Simulation summary

Crystal	Symmetry	Case	Functional	Remark	Result
Fe5Co2PdNi2	P4/mmm	uniaxially strained by -1.5% along [001]	EAM (force field)	doubtful: it relaxed to a cell whose proportions differ from the given one's by over 8%	V/N 11.7 Å³ per atom
Hf3SnO8	C2/c	-	DFT-LDA	-	E − E(Amm2 ordering) -8.366 meV/atom
Ho2Co2Hg	P4/mbm	-	DFT (PBE)	-	lattice constant a 7.086 angstrom; cell length c 3.878 angstrom
γ-trigermanium tetranitride	-	-1% (111) biaxial strain	PET-OMat-S (machine-learned potential)	-	V/N 10.1 Å³ per atom
W5MoN6	P-6m2	+1% (0001) biaxial strain	DFT (PBE)	-	perpendicular strain ε_⊥ along the (0001) normal -0.675 %
LuNiBi	F-43m	in the LuNiSb lattice	DFT (PBEsol)	-	bulk elastic modulus 127 GPa
TiIr2Al	P4/mmm	-	DFT-LDA	-	V/N 13.9 Å³ per atom
Mo2SSe3	P3m1	-	r²SCAN+D3(BJ)	-	computed energy band gap 0.84 eV